First-principles data

Zr3HfTi4Si8 [Pmm2]
functional: r²SCAN
mean density of states in a window of roughly ±0.4 eV centred on E_F: 0.506 states/eV per atom

Bi2 Te4 Zn1, sheet, strained +2.4% along both in-plane axes
functional: revPBE
remark: doubtful
directionally averaged hole effective mass (harmonic mean): 0.457 m_0

LaAlO3 [I4/mcm]
functional: PBE
formation energy: -3.3 eV/atom
experiment: LaAlO3 (perovskite, R-3c): formation enthalpy -1801.6 kJ/mol (298 K)

vanadium disulfide (VS₂), sheet
functional: PBEsol
remark: doubtful
mean density of states in a window of roughly ±0.2 eV centred on E_F: 0.666 states/eV per atom